At the LDA level, Cs2K2AgAuSb2 (P-1) (remark: doubtful: it includes the strain energy of another functional's geometry) shows a mixing energy relative to CsKAgSb and CsKAuSb in the P21/m structure of -1.396 meV per atom.